{"formula": "Cu", "sg": "Fm-3m", "case": "W on Cu's site at the top of the slip by 1/6[11-2] on (111)", "xc": "PBEsol on r2SCAN geometries", "remark": "not checked against measurements", "segregation energy (on the site nearest the fault plane, negative if bound) [eV]": 0.000, "segregation energy (on the lowest site near the fault, negative if bound) [eV]": -0.009}